{"formula": "TiN(100) (clean surface)", "case": "reaction RuO4 → RuO3* + O* at a full inhibitor layer of diethyl sulfide (bound by Et2S → C2H5S* + C2H5*; 2.2 per nm²), less one molecule per cell,, 1.78 nm² surface unit cell, gas-phase pressure of 10 Pa", "xc": "transition-state theory on r²SCAN+rVV10", "remark": "not checked against measurements; from a constrained structure, not a true saddle; no saddle was found; with estimated vibrations", "log10 γ (γ = reaction probability per collision) at 250 °C": 0.0}